First-principles data

1. HCOOH* + Cl* → HCOO* + HCl* on Mo(110): harmonic transition-state theory on rev-vdW-DF2 (remark: this method missed its lab check on barriers) log10 of the forward rate constant in site⁻¹ s⁻¹ at 200 °C and unit coverages -0.3, log10 of the forward rate constant in site⁻¹ s⁻¹ at 300 °C and unit coverages 2.1, log10 of the forward rate constant in site⁻¹ s⁻¹ at 400 °C and unit coverages 3.8, log10 of the reverse rate constant in s⁻¹ at 300 °C, per site at unit coverages 11.4
2. CH$_{2}$C(CH$_{2}$)CHO* + O* → CH$_{2}$C(CH$_{2}$)CO* + OH* on Ru(10$\bar{1}$1): harmonic transition-state theory on optB88-vdW//rev-vdW-DF2 (remark: the same calculation in rev-vdW-DF2 missed its lab check on barriers) log10 of the forward rate constant in site⁻¹ s⁻¹ at 200 °C and unit coverages -0.9, log10 of the forward rate constant in site⁻¹ s⁻¹ at 300 °C and unit coverages 1.6, log10 of the forward rate constant in site⁻¹ s⁻¹ at 400 °C and unit coverages 3.3, log10 of the reverse rate constant in s⁻¹ at 300 °C, per site at unit coverages 5.2